First-principles data

Task: estimate the r²SCAN result for the (11-20) surface of Zr2TaMoC4 in R3m (4.8 Å film).
Answer: surface formation energy 3.22 J/m²

Task: estimate the HSE06 result for the (100) surface plane of Rb₂UO₄ in I4/mmm (thickness t = 4.3 Å).
Answer: surface formation energy 0.48 J/m²

Q: What does PBEsol give for I substituting for Te (next to 3 Cu and 2 Ti) in a sheet of Cu2TiTe3 (5.56% I)?
A: The average DOS within approximately ±0.4 eV of the Fermi level is 0.416 states/eV per atom.

Q: What does PET-OMAD-S (machine-learned potential) give for the (100) surface plane of Sc₂MoGa₅ in I4mm (thickness t = 6.1 Å)?
A: The surface formation energy is 1.40 J/m².

Task: estimate the r²SCAN result for Ag₂CdSnTe₄ in Fmm2.
Answer: V/N 33.9 Å^3/atom

Q: What does SevenNet-0 (machine-learned potential) give for Ag₇AuAl₆ in Amm2?
A: The ΔEf is -0.12 eV per atom.

Q: What does r²SCAN give for Ag5Au3CuSn2 in Cm?
A: The mean nearest-neighbour (NN) distance of gold for a coordination number of 9 is 2.844 Å and the mean nearest-neighbour (NN) distance of silver for a coordination number of 9 is 2.883 Å.

Task: estimate the HSE06 result for the (11-20) surface plane of BaMoF₆ in R-3m (thickness t = 11.2 Å).
Answer: largest local spin magnetic moment μ_spin 1.270 μ_B